crystal, symmetry, case, method, ω at 50% κph accumulation [1/cm], ω at 90% κph accumulation [1/cm]
Ba2CuF6, Cmce, at 300 K, r2SCAN meta-GGA, 51, 256
cesium molybdenum chloride (Cs3Mo2Cl9), No. 194, for T = 300 K, r²SCAN+U+rVV10, 23, 53